Calculations on the intermediate in the aqueous cleavage of the In-N bond of In(NH2)2(NH3)-NHIn(NH2)2(NH3) (a cluster model of InN) by H2O2 (keeping its O-O bond) (3 further explicit waters, etchant at 1 mol/L, a path on which the metal first binds the new group; at this point: with the bond whole and a new group other than water on the metal) with ωB97M-V/SMD//B3LYP-D4 yield a Wiberg bond index (WBI) for the In-N bond to the departing group of 0.41, an intrinsic atomic orbital (IAO) charge on the In center of 1.44 e and an IAO atomic charge on the departing N atom of -1.00 e.

Calculations on the transition state in the aqueous cleavage of the In-N bond of In(OH)2(H2O)-NHIn(OH)2(H2O) (a cluster model of InN) by OH⁻ (3 further explicit waters, etchant at 1 mol/L, hydrolysis; at this point: In-N breaks and H transfer) with ωB97M-V/SMD//B3LYP-D4 yield a Wiberg bond index (WBI) for the In-N bond to the departing group of 0.12, an intrinsic atomic orbital (IAO) charge on the In center of 1.54 e and an IAO atomic charge on the departing N atom of -1.03 e.